Calculations on the (110) Pd4Te surface [P-421c] (t_film = 3.8 Å) with HISS yield a density of electronic states g(E) within roughly 0.2 eV on either side of the Fermi level of 0.425 states/eV per atom.